Computed values

formula  system  theory  remark  result
a-In–Ga–Zn–O with cation ratio In:Ga:Zn = 5:1:6  O atom (of those within 4 Å) whose 1s level changes most at an O vacancy (charge 0)  r²SCAN with a full core hole  such values missed their lab check; a learned potential made the glass; some sites may ionize in a larger cell; some sites include a lasting rearrangement of the glass  O K-edge absorption centroid (528–548 eV, 1 eV broadening, calibrated to the measured ZnO peak, maximum over 15 sites) 538.81 eV; dispersion (1 s.d.) of oxygen K-edge X-ray absorption centroids across 15 sites 0.23 eV; O K-edge onset shift relative to the same atom without the defect, averaged over 15 sites -0.14 eV; lowest value over 15 sites of the oxygen K-edge X-ray absorption onset shift, referenced to the same atom without the defect -0.50 eV; shift in the O K-edge onset energy relative to the same atom in the defect-free structure, highest value among 15 sites 0.51 eV; SD (1σ) of the shift in O K-edge XANES onset energy over 15 sites 0.32 eV
non-crystalline Ga2O3  O atom (of those within 4 Å) whose 1s level changes most at an O vacancy (charge +2)  LAK with a full core hole on r²SCAN geometries  such values missed their lab check; a learned potential made the glass; some sites aren't minima in HSE06; some sites include a lasting rearrangement of the glass  O K-edge absorption centroid (528–548 eV, 1 eV broadening, calibrated to the measured ZnO peak, maximum over 16 sites) 539.11 eV; dispersion (1 s.d.) of oxygen K-edge X-ray absorption centroids across 16 sites 0.20 eV; O K-edge onset shift relative to the same atom without the defect, averaged over 16 sites 0.04 eV; lowest value over 16 sites of the oxygen K-edge X-ray absorption onset shift, referenced to the same atom without the defect -0.44 eV; shift in the O K-edge onset energy relative to the same atom in the defect-free structure, highest value among 16 sites 0.62 eV; SD (1σ) of the shift in O K-edge XANES onset energy over 16 sites 0.35 eV
non-crystalline InGaZnO4  O atom (of those within 4 Å) whose 1s level changes most at an O vacancy (charge +2)  LAK with a full core hole on r²SCAN geometries  such values missed their lab check; a learned potential made the glass; some sites include a lasting rearrangement of the glass  center of gravity of the O K-edge absorption between 528 and 548 eV, averaged over the 4 sites with 2 In and 1 Ga nearest neighbors (1 eV broadening, calibrated against the experimental ZnO peak) 538.20 eV; spectral center of mass of the oxygen K-edge XAS within 528–548 eV, after 1 eV broadening and alignment to the measured ZnO peak, mean over the 9 oxygen sites whose bonded neighbors are 2 indium, 1 gallium and 1 zinc 538.44 eV; center of gravity of the O K-edge absorption between 528 and 548 eV, averaged over the 6 sites with 3 In and 1 Ga nearest neighbors (1 eV broadening, calibrated against the experimental ZnO peak) 538.27 eV; center of gravity of the O K-edge absorption between 528 and 548 eV, averaged over the 4 sites with 3 In and 1 Zn nearest neighbors (1 eV broadening, calibrated against the experimental ZnO peak) 538.26 eV; center of gravity of the O K-edge absorption between 528 and 548 eV, averaged over the 6 sites with 1 In and 2 Ga nearest neighbors (1 eV broadening, calibrated against the experimental ZnO peak) 538.60 eV; spectral center of mass of the oxygen K-edge XAS within 528–548 eV, after 1 eV broadening and alignment to the measured ZnO peak, mean over the 6 oxygen sites whose bonded neighbors are 1 indium, 1 gallium and 1 zinc 538.46 eV
amorphous indium-gallium oxide (1:1 In:Ga)  O atom (of those within 4 Å) whose 1s level changes most at an O vacancy (charge +2)  r²SCAN with a full core hole  such values missed their lab check; a learned potential made the glass; some sites include a lasting rearrangement of the glass  intensity-weighted mean energy of O K-edge absorption in the 528–548 eV range, averaged over 16 sites, with spectra broadened by 1 eV and calibrated to the measured peak of ZnO 538.53 eV; lowest of 16 site-resolved oxygen K-edge absorption centroids (taken from 528 to 548 eV, spectra broadened by 1 eV and calibrated to the experimental ZnO peak) 538.05 eV; O K-edge absorption centroid (528–548 eV, 1 eV broadening, calibrated to the measured ZnO peak, maximum over 16 sites) 539.25 eV; dispersion (1 s.d.) of oxygen K-edge X-ray absorption centroids across 16 sites 0.31 eV; center of gravity of the O K-edge absorption between 528 and 548 eV, averaged over the 4 sites with 2 In and 1 Ga nearest neighbors (1 eV broadening, calibrated against the experimental ZnO peak) 538.42 eV; center of gravity of the O K-edge absorption between 528 and 548 eV, averaged over the 6 sites with 1 In and 2 Ga nearest neighbors (1 eV broadening, calibrated against the experimental ZnO peak) 538.82 eV
a-In–Ga–Zn–O with cation ratio In:Ga:Zn = 10:1:1  hydroxyl's O at interstitial H (charge +1)  LAK with a full core hole on r²SCAN geometries  such values missed their lab check; a learned potential made the glass; some sites aren't minima in HSE06; some sites include a lasting rearrangement of the glass  center of gravity of the O K-edge absorption between 528 and 548 eV, averaged over the 4 sites with 2 In and 1 Zn nearest neighbors (1 eV broadening, calibrated against the experimental ZnO peak) 539.20 eV; centroid of the O K-edge X-ray absorption spectrum between 528 and 548 eV, broadened by 1 eV, aligned to the experimental peak of ZnO and averaged over the 7 sites where O is coordinated by 3 In 539.23 eV; O K-edge onset shift relative to the same atom without the defect, averaged over 15 sites 2.16 eV; lowest value over 15 sites of the oxygen K-edge X-ray absorption onset shift, referenced to the same atom without the defect 1.19 eV; shift in the O K-edge onset energy relative to the same atom in the defect-free structure, highest value among 15 sites 2.49 eV; SD (1σ) of the shift in O K-edge XANES onset energy over 15 sites 0.34 eV